Computed values

thiospinel nickel cobalt sulphide / LDA / energy of formation: -0.74 eV/atom
trigonal HfMoC (P3m1) / RPBE (remark: doubtful: it includes the strain energy of another functional's geometry) / energy of formation: -0.45 eV/atom
hexagonal TaNbN2 (P-6m2) / r²SCAN+SOC / energy of formation: -1.33 eV/atom
GaAlO3 (R-3) / PBE (remark: doubtful: it includes the strain energy of another functional's geometry) / energy of formation: -2.36 eV/atom
MgZnSe2 (P3m1) / PET-OMAD-S (machine-learned potential) / energy of formation: -0.92 eV/atom
LaIrGe3 (I4mm) / rev-vdW-DF2 (remark: doubtful: it includes the strain energy of another functional's geometry) / energy of formation: -0.65 eV/atom
GeSnO4 (Cmmm) / PBEsol (remark: doubtful: it includes the strain energy of another functional's geometry) / energy of formation: -1.71 eV/atom
tetragonal AgCu (P4/nmm) / LDA (remark: doubtful: it includes the strain energy of another functional's geometry) / energy of formation: 0.08 eV/atom
SrIn2 (P63/mmc) / SevenNet-0 (machine-learned potential) / energy of formation: -0.45 eV/atom
Al7InP6As2 (C2) / PBE / energy of formation: -0.54 eV/atom
CaZn2Si2 (Imm2) / SevenNet-0 (machine-learned potential) / energy of formation: -0.23 eV/atom
Na3PN2O6 (Imm2) / revPBE (remark: doubtful: it includes the strain energy of another functional's geometry) / energy of formation: -1.10 eV/atom